Calculated properties

When an O vacancy with added F near the interface of monoclinic HfO2(001) on amorphous SiO2 (2.0 Å into the amorphous SiO2 from interface 1) is calculated with DFT-r2SCAN (remark: one site in one model; one charge is only metastable; the passivant doesn't stay bonded at the defect; the same calculation in HSE06 missed its lab check), the transition level above valence band of monoclinic HfO2 (+1/0) is 4.75 eV.